First-principles data

CsCaP (P4/nmm), +0.5% biaxial strain in the (001) plane by r2SCAN+D4 => strain energy per atom 0.252 meV/atom, average in-plane stress (tensile positive) 0.233 GPa
CSSc2 (R3m), +2% biaxial strain parallel to (0001) by PBEsol => strain energy per atom 10.43 meV/atom, average in-plane stress (tensile positive) 5.694 GPa